Computed values

1T-ZrS2 (P-3m1)
functional: HSE06 + spin-orbit coupling
electrical conductivity per relaxation time σ/τ of the undoped material at 900 K: 0.00065 ×10¹⁸ per Ω m s

O₃SnTa (No. 5), for T = 600 K
functional: DFT (r2SCAN)
κ_lat: 1.7 W m⁻¹ K⁻¹
kL (no isotope scattering): 1.7 W m⁻¹ K⁻¹
lattice thermal conductivity of a polycrystal with 100 nm grains: 1.5 W m⁻¹ K⁻¹
lattice contribution to the thermal diffusivity: 0.75 mm²/s
isochoric heat capacity Cv: 2.31 MJ/(m³ K)
specific-heat-weighted anharmonic phonon linewidth in percent of frequency: 7.1

Al₃CuLa (No. 107)
functional: DFT (r2SCAN)
intraband plasma frequency Ωp: 4.3 eV
Fermi-surface rms of the electron group velocity: 0.71 ×10⁶ m/s
spin-summed Fermi-level DOS: 0.28 per eV per atom
electron–phonon coupling constant λ: 0.24
λtr: 0.24
λtr-weighted median phonon energy: 17 meV

GeNb (No. 198)
functional: DFT (r2SCAN)
highest phonon frequency ω_max: 289 1/cm
⟨ωph⟩: 177 1/cm
TD derived from the average phonon frequency: 339 K
largest phonon band gap: 0 1/cm
zero-point vibrational energy: 32.9 meV atom⁻¹
constant-volume specific heat capacity at 298 K: 0.282 J/g·K

Mg₃O₆W (No. 148)
functional: DFT (r2SCAN)
E_f: -2.75 eV/atom

InNb₂Rh₂Sb (No. 122)
functional: DFT (r2SCAN)
largest ωLO among the polar modes: 261 1/cm

cubic antiperovskite OSnSr₃, holes
functional: r2SCAN + spin-orbit coupling
remark: The undoped crystal's own electrons and holes change the coefficient by 10 μV/K or more up to 10¹⁹ per cm³ at 300 K, up to 10¹⁹ at 600 K and up to 10²⁰ at 900 K, and the second set's often at heavier doping and lower temperature too. Those values hang on the gap, and on giving electrons and holes the same relaxation time. r2SCAN usually makes a gap too narrow. HSE06 gives these bands no gap
S (300 K, doping 1e+18 cm⁻³): 23 μV/K
S (300 K, doping 1e+19 cm⁻³): 102 μV/K
S (300 K, doping 1e+20 cm⁻³): 43 μV/K

calcium tantalum oxynitride (No. 26), holes
functional: r2SCAN + spin-orbit coupling
S (600 K, doping 1e+18 cm⁻³): 710 μV/K
S (600 K, doping 1e+19 cm⁻³): 512 μV/K
S (600 K, doping 1e+20 cm⁻³): 313 μV/K
S (600 K, doping 1e+21 cm⁻³): 114 μV/K